According to rVV10, ReLi₂Br₆ (P3̄1m, trigonal) (remark: not the ground state; doubtful) has a m_h* (harmonic average over directions) of 1.463 m0.
According to rev-vdW-DF2, ordered GeSe₀.₅Te₀.₅ (P2₁/m, monoclinic) (remark: doubtful: the gap is so narrow that the bands may be inverted) has a m_h* (harmonic average over directions) of 0.121 m0.